{"formula": "CsCuSe(100) surface", "sg": "Cmcm, orthorhombic", "case": "t_film = 8.2 Å", "xc": "DFT-HSE06", "electron affinity [eV]": 2.27}
{"formula": "Ni8N", "sg": "Fm-3m, cubic", "xc": "DFT-HSE06", "largest spin moment on one atom [μB]": 0.794}
{"formula": "tetragonal ZrOS", "sg": "P4/nmm", "case": "neutral O vacancy, 24-atom cell", "xc": "DFT-HSE06", "calculated widest gap near the Fermi level [eV]": 1.657, "calculated gap between filled and empty levels [eV]": 1.657}
{"formula": "LaRh2P2", "sg": "Fmmm, orthorhombic", "case": "As_{P} (4-fold site), substituted fraction x = 1/12", "xc": "DFT-HSE06", "substitution energy [eV]": 0.65}
{"formula": "RhAuCu2", "sg": "P4/mmm", "case": "neutral Rh-on-Au antisite, 32-atom cell", "xc": "SG4", "density of states within about 0.4 eV of the Fermi level [states/eV per atom]": 1.079}
{"formula": "Ti2In5(100) surface", "sg": "P4/mbm, tetragonal", "case": "t_film = 5.0 Å", "xc": "DFT-PBEsol", "surface energy [J/m²]": 1.32}
{"formula": "La2H4BrCl", "sg": "P2/m, monoclinic", "xc": "BEEF-vdW", "volume [Å³ per atom]": 19.0}
{"formula": "Ca2Pd3Sb", "sg": "P63/mmc, hexagonal", "xc": "AM05", "density of states within about 0.4 eV of the Fermi level [states/eV per atom]": 0.490}
{"formula": "InGa4Al3Sb8", "sg": "Cm, monoclinic", "case": "Se_{Sb} (site 2 of 8), substituted fraction x = 1/24", "xc": "r2SCAN+SOC", "remark": "doubtful: it includes the strain energy of another functional's geometry", "substitution energy [eV]": -0.37}
{"formula": "Mg8Ga(001) surface", "sg": "I4/mmm, tetragonal", "case": "t_film = 6.6 Å", "xc": "SOGGA", "density of states within about 0.2 eV of the Fermi level [states/eV per atom]": 0.609}
{"formula": "MoZnInF6", "sg": "P312, trigonal", "xc": "TASK", "largest spin moment on one atom [μB]": 2.704}
{"formula": "CsPbAs(010) surface", "sg": "R3m, rhombohedral", "case": "t_film = 6.5 Å", "xc": "SG4", "electron affinity [eV]": 2.25}